Calculated properties

Compound; Symmetry; System; Method; Result
Zn2GeTe4; I-4; -; r2SCANh; magnetic moment 0.00 μB/atom
monoclinic Ca1 Co1 O6 Si2; C2/c; neutral O vacancy (V_O), O-rich chemical potentials; r2SCAN+U; formation energy 5.90 eV
cubic perovskite BaMoO3; -; (210)-oriented surface; r2SCAN meta-GGA; surface energy 1.47 J/m2
tetragonal As2 Ba1 Sn1; I4/mcm; (110)-oriented surface; r2SCAN meta-GGA; surface energy 0.46 J/m2
tetragonal Si11 Y16 Zn1; P-4; Zn at infinite dilution; r2SCAN meta-GGA; "heat of solution of the dopant 0.42 eV; heat of solution of the dopant at saturation 0.89 eV; change of volume by one atom of the dopant 1.3 Å³"
tetragonal Au3 Zn1; I4/mmm; (101)-oriented surface; r2SCAN meta-GGA; work function 4.91 eV
η2-CuAl; -; -; r2SCAN, from the Fermi surface; mean plasma frequency 6.71 eV
trigonal Hf1 N4 Si2; P-3m1; -; r2SCAN+rVV10; "density 6.33 g/cm³; energy above competing phases 207 meV/atom; cohesive energy 6.41 eV/atom"
monoclinic Ni4 Sn1 Zn3; C2/m; -; r2SCAN meta-GGA; formation energy -0.18 eV/atom
Re25Cd4; I-43m; (110) surface; r2SCAN meta-GGA; surface energy 2.85 J/m2
orthorhombic Ga2 Hg1 O4; Pnma; -; r2SCAN meta-GGA; formation energy -1.56 eV/atom
tetragonal Cd7 Cu4 Na1; P4/mbm; -; DFT (PBEsol); volume 18.1 Å³/atom